Pt₄DyP₃ (P4/mmm, tetragonal)
functional: r²SCAN
remark: 4f levels left out
calculated electronic band gap: 0.00 eV

CrZr₅Sb₂ (I4/mcm, tetragonal)
functional: PBEsol
rigidity modulus: 52 GPa
Young's modulus (Y): 136 GPa

Al₃Nd₂Ge (Pmm2, orthorhombic)
functional: r2SCAN+rVV10
atomic volume: 22.9 A^3/atom

Ta₂TiC₃ (Immm, orthorhombic), neutral missing C atom
functional: r²SCAN
net magnetic moment of the vacancy supercell relative to the pristine supercell: 0.00 μB

Ti₄ZrSr₅O₁₅ (R-3m, rhombohedral)
functional: r²SCAN
formation energy from the elements: -3.48 eV per atom

corundum-type Mg4Ta2O9 (P-3c1), interstitial Cu
functional: r2SCAN, against HSE06's band edges
donor transition level below the conduction band minimum: 1.00 eV
energy separation between the deepest defect level and the nearest band edge: 2.68 eV

thortveitite-type Sc2Ge2O7 (C2/m)
functional: r²SCAN
rigidity modulus: 61 GPa
Young's modulus (Y): 161 GPa

triclinic WO3 (P-1)
functional: derived from HSE06, and from the study of self-trapping (r2SCAN+rVV10, with the carrier's self-interaction removed), with any spin-orbit correction
calculated bandgap with any SOC correction, minus the depth of the hole polaron level: 1.75 eV